DFT results

Calculations on a surface O atom (bonded to 4 In; 1.9 Å below the surface's top heavy atom; one of 9 alike) of bixbyite (Ia-3) In$_{2}$O$_{3}$ with a hydroxylated (111) face carrying bridging OH at an areal density of 3.4 nm⁻² with r2SCAN+rVV10 yield a shortest O–In bond length of 2.07 Å and a longest O–In bond length of 2.37 Å.